Q: What does r²SCAN on HSE06 geometries give for the tin-sulfur pair (Sn_Hf–S_O) in monoclinic HfO2 (charge -1, spin 1/2, on the O site with 3 Hf at a mean 2.08 Å, about C1 symmetry, nucleus: O with 3 Hf at 2.09 to 2.24 Å and 1 Sn at 2.13 Å, 2.13 Å from the atom with the most spin) (remark: this charge is never the stable one; in a test radical the isotropic part was over 25% off the all-electron value)?
A: The isotropic ¹⁷O hyperfine coupling a is -83.1 MHz and the axial ¹⁷O hyperfine coupling b (A∥ = a + 2b) is -8.44 MHz.

Task: estimate the DD-PBE0 on HSE06 geometries result for the strontium-chlorine pair (Sr_Zr–Cl_O) in monoclinic ZrO2 (space group #14) (charge -2, spin 1/2, on the O site with 3 Zr at a mean 2.09 Å, about C1 symmetry, nucleus: O with 4 Zr at 2.11 to 2.40 Å, 2.14 Å from the atom with the most spin).
Answer: isotropic ¹⁷O hyperfine coupling a 2.43 MHz, axial ¹⁷O hyperfine coupling b (A∥ = a + 2b) -5.77 MHz, quadrupole coupling eQVzz/h of ¹⁷O 0.62 MHz and net spin on the atom (in its Voronoi cell) 0.065 electrons

Q: What does DFT-HSE06 give for Ca on Al's site next to Zr on Al's site in alpha-Al2O3 (space group R-3c) (charge +1, spin 1/2, about C1 symmetry, nucleus: O with 4 Al at 1.86 to 1.98 Å, 2.61 Å from the atom with the most spin)?
A: The isotropic ¹⁷O hyperfine coupling a is -3.19 MHz, the axial ¹⁷O hyperfine coupling b (A∥ = a + 2b) is -4.31 MHz, the quadrupole coupling eQVzz/h of ¹⁷O is 2.17 MHz, the field-gradient asymmetry η is 0.54, the net spin on the atom (in its Voronoi cell) is 0.022 electrons and the net s spin on the atom (in its PAW sphere) is 0.001 electrons.

Task: estimate the DFT-HSE06 result for the hydrogen-gallium pair (H_i–Ga_Hf) in HfZrO4 (space group #7) (polar orthorhombic phase, Hf and Zr in alternate (001) planes, charge -1, spin 1/2, about C1 symmetry, nucleus: O with 1 H at 1.02 Å, 2 Zr at 2.17 to 2.29 Å and 1 Hf at 2.19 Å, 2.91 Å from the atom with the most spin) (remark: this charge is never the stable one).
Answer: isotropic ¹⁷O hyperfine coupling a -76.3 MHz, axial ¹⁷O hyperfine coupling b (A∥ = a + 2b) -14.2 MHz, quadrupole coupling eQVzz/h of ¹⁷O -5.16 MHz, field-gradient asymmetry η 0.32, net spin on the atom (in its Voronoi cell) 0.089 electrons and net s spin on the atom (in its PAW sphere) 0.008 electrons

Task: estimate the DFT-HSE06 result for the iron-aluminum pair (Fe_Ga–Al_Ga) in β-Ga2O3 (space group #12) (charge 0, spin 5/2, on the Ga site with 6 O at a mean 2.00 Å and the Ga site with 6 O at a mean 2.00 Å, about C1 symmetry, nucleus: O with 2 Ga at 1.87 to 2.01 Å, 1 Al at 2.00 Å and 1 Fe at 2.13 Å, 2.13 Å from the atom with the most spin).
Answer: isotropic ¹⁷O hyperfine coupling a -9.19 MHz, axial ¹⁷O hyperfine coupling b (A∥ = a + 2b) -2.65 MHz, quadrupole coupling eQVzz/h of ¹⁷O -2.68 MHz, field-gradient asymmetry η 0.38, net spin on the atom (in its Voronoi cell) 0.072 electrons and net s spin on the atom (in its PAW sphere) 0.006 electrons

Q: What does PBEsol on HSE06 geometries give for the silicon-germanium pair (Si_La–Ge_La) in A-La2O3 (charge -1, spin 1/2, about C1 symmetry, nucleus: O with 1 Ge at 1.95 Å and 3 La at 2.40 to 2.43 Å, 1.95 Å from the atom with the most spin) (remark: this charge is never the stable one)?
A: The isotropic ¹⁷O hyperfine coupling a is -0.93 MHz, the axial ¹⁷O hyperfine coupling b (A∥ = a + 2b) is -7.46 MHz, the quadrupole coupling eQVzz/h of ¹⁷O is -2.92 MHz and the net spin on the atom (in its Voronoi cell) is 0.060 electrons.

Q: What does r²SCAN on HSE06 geometries give for Al on Ti's site next to Mg on Ti's site in rutile TiO2 (space group P42/mnm) (charge 0, spin 1/2, about C1 symmetry, nucleus: O with 1 Ti at 1.80 Å, 1 Al at 1.85 Å and 1 Mg at 2.04 Å, 2.5 Å from the atom with the most spin) (remark: a lower, rearranged state exists; in a test radical the isotropic part was over 25% off the all-electron value)?
A: The isotropic ¹⁷O hyperfine coupling a is -2.79 MHz and the axial ¹⁷O hyperfine coupling b (A∥ = a + 2b) is -7.37 MHz.